DFT results

Q: What does DFT (PBEsol) give for MgCo2AsP (Fmm2)?
A: The density ρ is 6.088 g/cc, the mean NN distance is 2.341 angstrom, the average distance from P to its 5 nearest neighbors is 2.205 angstrom and the average distance from As to its 5 nearest neighbors is 2.304 angstrom.

Q: What does hybrid DFT (HSE06) give for ordered LaCsSe0.25S0.75Te (R3m)?
A: The density ρ is 4.810 g/cc, the mean NN distance is 3.197 angstrom, the a-axis length is 9.084 angstrom, the cell length c is 25.69 angstrom, the average distance from Se to its 3 nearest neighbors is 3.057 angstrom and the average distance from S to its 3 nearest neighbors is 2.946 angstrom.